HSE06@PBE run on SrAl2ZrO6 (P4/mmm), pressurized to 4 GPa finished: computed band gap E_g = 3.65 eV
MS2 run on BaFe2PAs (I4mm) finished: computed band gap E_g = 0.00 eV